Simulation summary

NaLiTa2O6 (space group R3) | MACE-MPA-0 (machine-learned potential) | Hill-averaged shear modulus G_H: 70.67 GPa | Young's modulus (Voigt–Reuss–Hill average): 172.7 GPa | C11: 200.6 GPa | C12: 41.04 GPa | C13: 60.77 GPa | C33: 206.3 GPa
SrAgAs (space group P63/mmc), (11-20) surface, 8.9 Å film | DFT (PBE) | CBM depth below vacuum: 3.43 eV
TiMoN2 (space group P3m1) | r2SCAN meta-GGA (remark: doubtful) | highest spin moment of any atom: 0.483 μ_B
hexagonal Gd2O3(0001) slab, 11.7 Å film | PET-OMat-S+D3(BJ) (machine-learned potential) | surface formation energy: 1.06 J/m2